Computed values

| formula | symmetry | case | theory | remark | surface energy [J/m2] |
|---|---|---|---|---|---|
| Zr2B | R3m | (11-20) surface, 4.8 Å film | GGA-PBEsol | doubtful: the cells may differ in a second way, such as a distortion that only some of them made, so their differences needn't come from the stated change | 2.20 |